DFT results

the product complex of the gas-phase silylation Cu(iPr-amd) + SiH4 → Cu(SiH3) + HiPr-amd (singlet; HiPr-amd: N,N'-diisopropylacetamidine, iPr-amd: N,N'-diisopropylacetamidinate) was studied in ωB97X-D3(BJ), where its Cu-N bond length (bond that breaks during the reaction) equals 1.98 Å, its Mayer bond order of the Cu–N bond broken in the reaction equals 0.48, its H-Si bond length (bond that breaks during the reaction) equals 6.13 Å, its Mayer bond order of the H–Si bond broken in the reaction equals 0.00, its Cu-Si bond distance (bond that forms during the reaction) equals 2.27 Å and its Mayer bond order of the new Cu–Si bond made by the reaction equals 0.98.
the fragmentation of adsorbed SiH3SiH2SiH2 into SiH3SiH2 and SiH2 adspecies on Si-terminated Mo3Si(110) was studied in harmonic transition-state theory on r2SCAN+rVV10//rev-vdW-DF2 (remark: the same calculation in rev-vdW-DF2 missed its lab check on barriers; an adsorbate has partly split; further bonds break past the saddle), where its log10(k1/s⁻¹), forward step, T = 200 °C equals 10.1, its log10(k1/s⁻¹), forward step, T = 300 °C equals 10.4, its log10(k1/s⁻¹), forward step, T = 400 °C equals 10.6 and its log10 of the reverse reaction rate per site in s⁻¹ at unit coverages and 300 °C equals 2.3.
Hf0.5Zr0.5O2 (polar orthorhombic, No. 29) doped with Y and W on 12.5% and 6.25% of the cation sites respectively (stress-free, one quasi-random Hf13Zr13Y4W2O64 cell) was studied in r²SCAN, where its tr(ε^S)/3 (static, relative) equals 25.4, its εa at fixed strain (static, long axis) equals 20.8, its ε22^S (static) equals 28.6 and its κ along the polar axis c (static, fixed strain) equals 26.9.
the bond scission of adsorbed CCHCHC that gives CCHCC* and H* on cobalt (0001) was studied in r2SCAN+rVV10//rev-vdW-DF2 (remark: not checked against measurements; its magnetic state may differ from rev-vdW-DF2's), where its surface reaction energy ΔE, each adsorbate in its own cell equals 0.00 eV.
the reaction Mo(PhMe)2* + O* → Mo(PhMe)* + cyclo[C(CH3)(O)CHCHCHCHCH]* on Mo(110) was studied in harmonic transition-state theory on optB88-vdW//rev-vdW-DF2 (remark: the same calculation in rev-vdW-DF2 missed its lab check on barriers; the path may rise further; only an estimate, as no saddle converged), where its log₁₀(k1/s⁻¹), forward step, per site with θ = 1 for each adsorbed reactant, T = 200 °C equals -0.9, its log₁₀(k1/s⁻¹), forward step, per site with θ = 1 for each adsorbed reactant, T = 300 °C equals 1.3, its log₁₀(k1/s⁻¹), forward step, per site with θ = 1 for each adsorbed reactant, T = 400 °C equals 2.8 and its log10 of the reverse reaction rate per site in s⁻¹ at unit coverages and 300 °C equals -9.7.
Within r2SCAN+rVV10, tin atom replacing molybdenum next to a missing sulfur atom in a free-standing 2H-MoS2 monolayer (remark: not checked against measurements) is found to have a formation energy when neutral (from α-Sn, bcc Mo and α-S) of 7.06 eV.
Within r2SCAN on r2SCAN+rVV10 geometries, a surface Al atom (bonded to 3 O, and to N of the adsorbate; 0.3 Å above the adsorbate-free surface's top heavy atom; one of 2 alike) beside intact adsorbed ZrCp(NMe2)3 on pristine (0001) facet of α-phase Al2O3 (coverage 0.73 per nm²) (remark: partly dissociated, with a bond stretched by over 18%; at best metastable, as a reacted form is lower) is found to have an Al Bader charge (ground state) of 2.46 e, an Al Bader charge (core-hole state, incl. hole charge) of 2.90 e and a full span of initial-state Al 2p3/2 XPS shifts within the set of like atoms (highest − lowest) of 0.12 eV.
Ce-alloyed polar Pca2₁ HfO2 with Ce on 6.25% of cation sites ((001) film at -2% biaxial strain, one quasi-random Hf30Ce2O64 cell, single domain, axis 1 the long one and 3 along the polarization as counted from fluorite) was studied in r2SCAN+rVV10 (remark: not checked against measurements), where its effective piezoelectric coefficient d33,f of a clamped film along the film normal equals -2.15 pm/V.
Al/Ta co-substituted Hf0.5Zr0.5O2 (monoclinic, P21/c) with cation fractions of 6.25% and 6.25%, respectively (stress-free, one quasi-random Hf14Zr14Al2Ta2O64 cell) was studied in HSE06 on r2SCAN+rVV10 geometries (remark: not checked against measurements), where its energy difference from the polar Pca2_1 phase, E − E(Pca2_1) equals -66.3 meV per formula unit.
O⁻ production by DEA to gas-phase WOS2 with WS2 as the neutral fragment was studied in ωB97M-V//ωB97X-D3(BJ) (remark: not checked against measurements; a ground state's spin is unsure), where its thermochemical threshold Eth(0 K) equals 4.89 eV.
the gas-phase ion-pair formation e⁻ + InH2Et → InHEt⁺ + H⁻ + e⁻ was studied in CCSD(T)//ωB97X-D3(BJ) (remark: not checked against measurements), where its thermochemical threshold Eth(0 K) equals 8.43 eV.
A manganese dopant on a tungsten site in 2H-tungsten(IV) selenide was studied in DD-RSH-CAM, where its minimum Mn–Se interatomic distance in charge state +1 equals 2.51 Å, its Mn dopant offset from the lattice site at q = +1 equals 0.01 Å, its minimum Mn–Se interatomic distance in charge state 0 equals 2.51 Å, its Mn dopant offset from the lattice site at q = 0 equals 0.02 Å, its minimum Mn–Se interatomic distance in charge state -1 equals 2.50 Å and its Mn dopant offset from the lattice site at q = -1 equals 0.03 Å.